Hf₄TaSSe₉ (#1), neutral tantalum antisite on the hafnium site (site 3 of 4), 30-atom cell by HSE06+D3(BJ) → electronic density of states near the Fermi level (within about 0.4 eV) 0.143 states/eV per atom
CuPt-type PdAg, indium at the palladium position, 1 in 16 by SOGGA (remark: doubtful) → electronic density of states near the Fermi level (within about 0.4 eV) 0.470 states/eV per atom
YNiIn (P31m) by LDA → electronic density of states near the Fermi level (within about 0.4 eV) 0.716 states/eV per atom
TiSi (#65), niobium at the titanium position, 1 in 16 by r2SCAN → electronic density of states near the Fermi level (within about 0.4 eV) 0.551 states/eV per atom
Ta₂NbMo₃ (#123) by HSE06 → electronic density of states near the Fermi level (within about 0.4 eV) 0.645 states/eV per atom
L12 Ni3Fe (Pm-3m), Pt substituting for Ni, 1 in 24 by BEEF-vdW → electronic density of states near the Fermi level (within about 0.4 eV) 0.875 states/eV per atom, DOS spin polarization near E_F -63.29 %, M_tot per cell 37.45 Bohr magnetons, largest local magnetic moment (spin contribution) 2.873 Bohr magnetons
Zr₃C₂S (#194), nitrogen at the carbon position, 1 in 16 by HISS → electronic density of states near the Fermi level (within about 0.4 eV) 0.201 states/eV per atom
Sc₆FeZn₅ (#12) by r2SCAN → electronic density of states near the Fermi level (within about 0.4 eV) 0.615 states/eV per atom
Fe4Pd3Ni (I4/mmm) by PBEsol → electronic density of states near the Fermi level (within about 0.4 eV) 0.744 states/eV per atom, DOS spin polarization near E_F -51.19 %, largest local magnetic moment (spin contribution) 2.869 Bohr magnetons
Rh₃Ga₄ (#166) by LDA → electronic density of states near the Fermi level (within about 0.4 eV) 0.451 states/eV per atom
Ba₃Ge₂Si₂ (#71) by HISS → electronic density of states near the Fermi level (within about 0.4 eV) 0.418 states/eV per atom
Sc5Co2Te (Fmmm), neutral Te-on-Co antisite, 32-atom cell by vdW-DF2 → electronic density of states near the Fermi level (within about 0.4 eV) 1.034 states/eV per atom
Au3ZnSn3 (R-3) by HSE06 → electronic density of states near the Fermi level (within about 0.4 eV) 0.332 states/eV per atom
Mg₇InSn₂ (#139) by rev-vdW-DF2 → electronic density of states near the Fermi level (within about 0.4 eV) 0.266 states/eV per atom
Ti₅Ta (#189), molybdenum at the tantalum position, 1 in 6 by mBEEF → electronic density of states near the Fermi level (within about 0.4 eV) 1.355 states/eV per atom
Mg₂FeCo₃ (#166) by TASK → electronic density of states near the Fermi level (within about 0.4 eV) 0.665 states/eV per atom, DOS spin polarization near E_F -55.40 %, largest local magnetic moment (spin contribution) 2.878 Bohr magnetons